First-principles data

a-InGaZnO$_4$, O atom (neighbours Ga at 1.90 Å (which has 4 O), Zn at 2.14 Å (4 O), In at 2.18 Å (4 O), Zn at 2.22 Å (4 O); 2.51 Å from the defect) at an O vacancy (charge +2; the missing O was bonded to 1 Ga and 3 Zn; nearest metals Zn at 2.1 Å, Zn at 2.1 Å, Ga at 2.1 Å, Zn at 2.3 Å and Ga at 3.1 Å)
functional: r²SCAN ΔSCF
remark: not checked against measurements; a learned potential made the glass; without the cell's charged background, about 0.2 eV higher per unit of positive charge
core-level O 1s binding-energy shift (relative to its element's mean in the defect-free film): 0.83 eV